Computed values

crystal	symmetry	case	theory	WF [eV]
TiVO4	Cmmm	(100) surface	DFT-PBEsol	5.68
PbHgSc	F$\bar{4}$3m, #216	(1 1 0) surface	DFT (r2SCAN)	4.15
niobium digermanide	Pnma, #62	(0 0 1) surface	DFT (r2SCAN)	4.44
Zr$_2$N	P4$_2$/mnm, #136	(2 1 1) surface	DFT-PBEsol	3.22
CsSbCl$_3$	Pm$\bar{3}$m, #221	(2 1 1) surface	r2SCAN+rVV10	4.15
Fe6TbGe4(02-21) surface	R-3m	-	DFT (r2SCAN)	4.12
Ir$_8$Fe	I4/mmm, #139	(2 1 1) surface	DFT (r2SCAN)	4.98
TaHf$_3$Sc$_8$N$_{12}$	P6$_3$/mmc, #194	(10$\bar{1}$0) surface	DFT (r2SCAN)	3.91